| Formula | Symmetry | Case | Functional | Remark | Highest optical phonon frequency at Γ [cm⁻¹] |
|---|---|---|---|---|---|
| orthorhombic In₃GaS₄ | Cmmm | on the lattice of In3GaSe4 | r2SCAN | without LO-TO splitting | 218 |